Simulation summary

formula & case & method & remark & result \\
\hline
gas-phase dissociative ionization e⁻ + AlH(NEtMe2) → AlH + NEtMe2⁺ + 2 e⁻ & - & ωB97M-V//ωB97X-D3(BJ) & not checked against measurements & thermochemical threshold energy at 0 K 8.29 eV \\
gaseous SiMe(OH) & name: hydroxo(methyl)silicon & ωB97M-V//ωB97X-D3(BJ) & not checked against measurements; more diffuse functions might bind the anion more; the ion is at best metastable & adiabatic electron affinity -0.07 eV; anion vertical detachment energy 0.02 eV \\
*N$_2$H$_4$ → *NH$_2$NH + *H over Rh(211) & - & harmonic transition-state theory on optB88-vdW//rev-vdW-DF2 & the same calculation in rev-vdW-DF2 missed its lab check on barriers & log10 of the forward rate constant in s⁻¹ (200 °C) 7.0; log10 of the forward rate constant in s⁻¹ (300 °C) 8.1; log10 of the forward rate constant in s⁻¹ (400 °C) 8.8; log10 of the backward rate constant in s⁻¹ (300 °C, per site at unit coverages) 4.5; log10 of the reaction probability per collision from the gas (300 °C) 0.0 \\
Ge(100)-2×1 with the dangling bond of every dimer atom saturated by one Cl & etch step (*Ge)2(*GeCl)GeCl + H2O(g) → (*Ge)2GeCl(OH) + *GeHCl (H2O breaking the Ge-Ge dimer bond), periodic slab with a lateral area of 1.28 nm² & HSE06-D3(BJ)//r2SCAN+rVV10 with a ωB97M-V cluster correction & r2SCAN+rVV10 missed its lab check on barriers & activation barrier (from the adsorbed state) 1.36 eV; transition-state energy (relative to the separated reactants) 1.01 eV; reverse barrier 0.46 eV; overall barrier (largest rise from any state to a later one) 1.36 eV \\
amorphous oxide of Ga and Zn in the atomic ratio 1:2 & Ga atom (bonded to 4 O; 2.86 Å from the defect) at an O vacancy (charge +2; the missing O was bonded to 1 Ga and 2 Zn; nearest metals Zn at 2.5 Å, Zn at 2.5 Å, Ga at 2.9 Å, Ga at 3.1 Å and Ga at 3.4 Å) & DFT (r2SCAN) & such values missed their lab check; a learned potential made the glass; includes a lasting rearrangement of the glass & quadrupole coupling C_Q of ⁷¹Ga -33.3 MHz; field-gradient asymmetry η 0.50 \\
adsorbate-free TiN(100) paired with non-crystalline SiO$_2$ bearing 4.1 OH per square nanometre & initial uptake of tricarbonyl(cycloheptatriene)molybdenum after the inhibitor (dimethylamino)trimethylsilane (100 Pa; a layer with a one-molecule gap in each cell wherever it stays), precursor partial pressure 10 Pa & transition-state theory on rev-vdW-DF2//r2SCAN+rVV10 (no better than guessing on published processes) & this method missed its lab check on sticking probabilities; first steps on ideal surfaces, not a film's selectivity; one patch of a glass that a learned potential made; the limits are for a further step that takes 1 s or no time; the slab has a lower form; this approach missed its lab check on selectivity; uptake on SiO2 is rough; uptake on TiN(100) may be too high & lower limit of log10 of the uptake rate on TiN(100) over that on SiO2 (150 °C) 14.4; lower limit of log10 of the uptake rate on TiN(100) over that on SiO2 (250 °C) 11.0; upper limit of log10 of the uptake rate on TiN(100) over that on SiO2 (150 °C) 19.9; upper limit of log10 of the uptake rate on TiN(100) over that on SiO2 (250 °C) 19.5 \\
amorphous oxide of In and Ga in the atomic ratio 1:1 & O atom (bonded to 2 In and 2 Ga; 3.45 Å from the defect) at an O vacancy holding two H (charge +2; as one H on metal and a hydroxyl; the missing O was bonded to 1 In and 2 Ga; nearest metals Ga at 1.6 Å, In at 2.1 Å, Ga at 2.7 Å, Ga at 3.0 Å and In at 3.2 Å) & DFT (r2SCAN) & not checked against measurements; a learned potential made the glass; without the cell's charged background, about 0.2 eV higher per unit of positive charge; with the core hole its sign may differ & initial-state O 1s binding-energy shift (relative to its element's mean in the defect-free film) -0.05 eV; initial-state O 1s binding-energy shift (relative to the same atom without the defect) -0.18 eV \\
thermal ALD of Al3Sc on Al/Sc-terminated Al3Sc(111) from Sc(N(CH3)2)3, then AlI3, then H2 & doses: 10 Pa for 2 s then 100 Pa for 10 s then 100 Pa for 10 s, with 5 s purges & a mean-field microkinetic model on optB88-vdW//rev-vdW-DF2 (worse than guessing on published processes) & this model missed its lab check; growth from the precursor alone may be false; the model has no sink for the precursor's carbon, so any that stays limits growth; saturation is unsure, as dense layers rebuild the surface; no growth of Al3Sc, with solid ScN favoured; that may be false, as this functional puts deposition too far uphill; not yet steady & net Al growth per cycle (200 °C) -0.0096 atoms/nm²; net Sc growth per cycle (200 °C) 0.00 atoms/nm² \\
amorphous In-Ga-Zn oxide (In:Ga:Zn = 2:1:1) & O atom (bonded to 3 In; 2.84 Å from the defect) at an O vacancy holding one H (charge +1; as H on metal; the missing O was bonded to 3 In and 1 Zn; nearest metals Zn at 1.9 Å, In at 2.2 Å, In at 2.4 Å, In at 2.6 Å and In at 3.5 Å) & DFT (r2SCAN) & not checked against measurements; a learned potential made the glass; without the cell's charged background, about 0.2 eV higher per unit of positive charge; with the core hole its sign may differ & initial-state O 1s binding-energy shift (relative to its element's mean in the defect-free film) -0.44 eV; initial-state O 1s binding-energy shift (relative to the same atom without the defect) 0.13 eV \\
Ta$_2$O$_5$ with an amorphous structure & reaction Ta-O + H2O → Ta-OH + H-O of one molecule with one Ta-O bond, one representative bond, d(Ta–O) = 2.07 Å, forming ∠Ta–O–Ta = 106° and 106°, attacked Ta bound to 6 O, leaving O to 3 Ta & r2SCAN on r2SCAN+rVV10 geometries & not checked against measurements; a learned potential made the glass; other bonds change too; the search is unsure in glasses with a metal & energy of the molecule beside the bond before it reacts (relative to the free gas and the empty glass) 0.36 eV \\
orthorhombic germanium selenide & C interstitial ($\mathrm{C_{i}}$), atoms exchanged with reservoirs of the pure elements & hybrid DFT (HSE06) & a lower state may be missing; not checked against measurements & formation energy with Fermi level in mid gap 3.48 eV; most stable charge with Fermi level in mid gap -2 e; formation energy with Fermi level at valence band top (charge +2) 3.10 eV; formation energy with Fermi level at valence band top (charge +1) 3.39 eV; formation energy with Fermi level at valence band top (charge -2) 4.83 eV \\
silicon (amorphous, hydrogenated, 10 at.% H, cell formula H$_{12}$Si$_{108}$) & reaction Si-H + H2O → Si-OH + H2 of one molecule with one Si-H bond, at one 1.49 Å bond picked as typical, with the attacked Si bonded to H at 1.49, H at 1.49, Si at 2.30 and Si at 2.30 Å, and the leaving H to 1 Si, in the product & r2SCAN+rVV10 & a learned potential made the glass & Bader charge of the attacked Si 1.54 e; Bader charge of the molecule's O -1.47 e \\
bare monoclinic HfO2(-111) & ordered monolayer of the thiol C6H6S (R-SH → RS* + H*, R = phenyl, H* on a surface anion), 4.58 molecules per nm², 2 per cell & optB88-vdW on rev-vdW-DF2 geometries & not checked against measurements; protons moved, so the layer isn't quite the equation's product & reaction energy per molecule (from the uncoated surface and the gas, negative if favourable) -1.52 eV \\
gas-phase reaction TaF4(OiPr) → TaF4(OH) + propene & - & ωB97M-V//PBE0-D3(BJ) & not checked against measurements & reaction enthalpy at 298 K 79.4 kJ/mol; Gibbs energy of reaction at 298 K and 1 bar 31 kJ/mol; Gibbs energy of reaction at 500 K and 1 bar -5 kJ/mol; Gibbs energy of reaction at 700 K and 1 bar -41 kJ/mol \\
tellurium-I & Na interstitial ($\mathrm{Na_{i}}$) & hybrid DFT (HSE06) & - & distance from the Na atom to its nearest neighbour, Te (charge +1) 2.94 Å \\
O interstitial in an amorphous Ga-Zn mixed oxide (Ga:Zn = 1:5 by moles of metal) & at a site where it rests at charge 0 as a peroxide ion, with O bonded to Zn at 2.01 Å, Zn at 2.05 Å, Zn at 2.08 Å, and O bonded to Zn at 2.00 Å, Zn at 2.14 Å, Fermi level at the conduction band minimum, against ½O2 & DFT (r2SCAN) & a learned potential made the glass; not checked against measurements, and a related check on crystals missed; one site in one model; includes a lasting rearrangement of the glass & formation energy (charge -2) -1.27 eV \\